We ran r2SCAN meta-GGA on NiAl (Pm-3m, No. 221) (under isotropic tensile stress) (remark: past the first instability in r2SCAN) and found that its separation of the nickel–aluminum neighbours most extended by the load under a mean linear strain of 10% is 2.725 Å, its separation of the nickel–aluminum neighbours most extended by the load under a mean linear strain of 12% is 2.774 Å, its separation of the nickel–aluminum neighbours most extended by the load under a mean linear strain of 14% is 2.824 Å, its separation of the nickel–aluminum neighbours most extended by the load under a mean linear strain of 16% is 2.874 Å, its separation of the nickel–aluminum neighbours most extended by the load under a mean linear strain of 18% is 2.923 Å and its separation of the nickel–aluminum neighbours most extended by the load under a mean linear strain of 20% is 2.973 Å.